Computed values

Q: What does PBE+D3(BJ) give for trigonal VReSTe3 (P3m1, No. 156) (at a pressure of 1 GPa)?
A: The cell volume per atom is 20.6 A^3/atom.

Task: estimate the r2SCAN result for hexagonal LuAlO3 (P63/mmc, No. 194) (biaxial ε∥ = -0.5%, (10-10) plane).
Answer: energy difference ΔE with respect to the unstrained lattice 0.691 meV/atom and mean biaxial stress (tension positive) -1.602 GPa

Task: estimate the MACE-MPA-0 (machine-learned potential) result for RbK2Mn2F7 (I4/mmm) (+0.5% biaxial strain in the (001) plane) (remark: not the ground state).
Answer: lowest optical-branch frequency at the BZ center (negative for an imaginary mode) 59.86 cm-1

Task: estimate the r2SCAN result for monoclinic HfVS4 (P21/c, No. 14).
Answer: near-Fermi-level density of states (DOS, window half-width ≈ 0.4 eV) 0.369 states/eV per atom, near-EF spin polarization 91.71 % and max. atomic spin moment ms 1.222 Bohr magnetons

Q: What does PBEsol give for monoclinic ordered Ba0.5Ca0.5GaBi (P2/m, No. 10) (uniaxial strain ε = +2.4% along [100])?
A: The cell parameter a is 4.653 Å, the b-axis lattice constant is 4.430 Å, the lattice parameter c is 8.966 Å, the crystal density is 6.607 g/cm3, the mean distance to the closest neighbouring atom is 2.884 Å and the shortest Ba–neighbor distance in the first coordination shell is 3.675 Å.

Task: estimate the r2SCAN result for orthorhombic VW2N3 (Amm2, No. 38).
Answer: cell volume per atom 9.7 A^3/atom

Q: What does PBEsol give for orthorhombic ordered Hf0.75Zr0.25O2 (Pmm2, No. 25)?
A: The longest center-to-vertex distance in the O coordination polyhedron is 2.072 Å.

Task: estimate the PBEsol result for hexagonal MgTaInC (P-6m2, No. 187).
Answer: ΔEf -0.12 eV per atom

Q: What does PBE give for rhombohedral LaNdH6 (R-3m, No. 166)?
A: The magnetization M is 0.39 μB/atom.

Task: estimate the PBEsol result for Au3Ag3Sn2 (Pmm2) (+0.8% uniaxial strain along [010]).
Answer: cell parameter a 3.020 Å, b-axis lattice constant 9.473 Å, lattice parameter c 5.291 Å, crystal density 12.63 g/cm3, mean distance to the closest neighbouring atom 2.893 Å and shortest Ag–neighbor distance in the first coordination shell 2.841 Å

Task: estimate the PBE result for rhombohedral Mo6AgS8 (R-3, No. 148).
Answer: cell parameter a 9.416 Å, lattice parameter c 10.83 Å, crystal density 5.633 g/cm3, mean distance to the closest neighbouring atom 2.423 Å, shortest S–neighbor distance in the first coordination shell 2.408 Å and longest center-to-vertex distance in the S coordination polyhedron 2.475 Å
As measured, it has a = 9.307, c = 10.832 Å (rhombohedral Chevrel phase).

Q: What does PBEsol give for PtAgCuGa (Pmmm)?
A: The ΔEf is -0.23 eV per atom.